First-principles data

1. SrYAgSSe2 (Cmcm): PBEsol bulk modulus 56 GPa
2. orthorhombic Zn2Cd2STe3 (Cmm2): PET-OMat-S (machine-learned potential) bulk modulus 42 GPa
3. rhombohedral La8Sb5S3 (R-3m): MACE-MPA-0 (machine-learned potential) bulk modulus 57 GPa
4. hexagonal Ti4ZnGeC2 (P-6m2): PET-MAD-S 1.6 (machine-learned potential) bulk modulus 139 GPa